Simulation summary

FrKI2 (No. 166) by DFT-r2SCAN → formation enthalpy -1.82 eV atom⁻¹
LaPdPb2Si (No. 107) by DFT-r2SCAN → minimum optical phonon frequency ω_min at the Γ point (imaginary modes negative) 56.09 1/cm